* tetragonal Mg2CaH6 (space group P4/mmm, tetragonal): r2SCAN volume 11.7 Å³ per atom
* rhombohedral Al4Ga4NAs7 (space group R3m, rhombohedral): HSE06 calculated band gap 0.00 eV
* gray Se, +1.6% (11-20) biaxial strain: r2SCAN+D3(BJ) (remark: doubtful: two programs disagree under rev-vdW-DF2) lattice constant a 4.347 Å [measured: unstrained Se (γ, P3121): a = 4.36, c = 4.96 Å]
* hexagonal Sr3K3P2Sb (space group P-62m, hexagonal): PBEsol (remark: doubtful) hole mass (harmonic mean over directions) 0.671 m_e
* WV3C4 (space group Amm2): PBEsol lowest optical phonon at the zone centre (negative if imaginary) 101.2 cm⁻¹
* orthorhombic Pd2SrBaGe6 (space group Amm2, orthorhombic): SCAN+rVV10 density of states within about 0.4 eV of the Fermi level 0.325 states/eV per atom, energy of mixing from BaPdGe3 and SrPdGe3 in the I4mm structure 2.304 meV/atom
* monoclinic SnGeSe4 (space group C2/m, monoclinic), +1.5% (100) biaxial strain: r2SCAN+D3(BJ) lowest optical phonon at the zone centre (negative if imaginary) 69.14 cm⁻¹
* rhombohedral Ga7P2As2Sb3 (space group R3m, rhombohedral): r2SCAN volume 24.6 Å³ per atom
* orthorhombic TaRb3Se2Po2 (space group Fmm2, orthorhombic): PBEsol volume 40.1 Å³ per atom
* tetragonal GaTaZr (space group P4/nmm, tetragonal): SevenNet-l3i5 (machine-learned potential) lowest optical phonon at the zone centre (negative if imaginary) 87.78 cm⁻¹
* hexagonal close-packed Ti, +2.4% biaxial strain in (10-10), no Poisson relaxation: AM05 lowest optical phonon at the zone centre (negative if imaginary) 126.0 cm⁻¹
* hexagonal NbZrHfN3 (space group P-6m2, hexagonal): r2SCAN energy of formation -1.66 eV per atom
* trigonal CdLiSBr (space group P3m1, trigonal): PET-OMat-S (machine-learned potential) lowest optical phonon at the zone centre (negative if imaginary) 44.46 cm⁻¹, mean lattice thermal conductivity at 300 K 4.840 W/(m K), lattice thermal conductivity across the c axis at 300 K 5.367 W/(m K), lattice thermal conductivity along the c axis at 300 K 3.788 W/(m K), mean lattice thermal conductivity at 300 K with a single isotope of each element 4.917 W/(m K)
* tetragonal Y2Zn (space group P4/mmm, tetragonal): LDA volume 23.8 Å³ per atom
* tetragonal GaMnGe (space group P4/nmm, tetragonal), -3.6% (100) biaxial strain: rVV10 density of states within about 0.2 eV of the Fermi level 0.551 states/eV per atom, spin polarisation near the Fermi level -46.21 %, largest spin moment on one atom 1.754 μB [measured: unstrained GaMnGe (Cu2Sb type, P4/nmm): ordered moment = 1.66 μB (for Mn, M(I) site)]
* monoclinic NbAsP (space group C2/m, monoclinic): PBEsol shear modulus (Hill average) 99.32 GPa, Young's modulus (Hill average) 243.9 GPa, Poisson's ratio (Hill average) 0.228, longitudinal speed of sound in a polycrystal 6.555 km/s, transverse speed of sound in a polycrystal 3.890 km/s, elastic Debye temperature 501.1 K